r²SCAN gives the (01-12) surface of Sc2(CN2)3 (space group R-3c) a specific surface energy of 0.55 J/m^2.

r²SCAN predicts that the (100) surface of CsNaZn3O4 (space group Cm) has a specific surface energy of 0.50 J/m^2.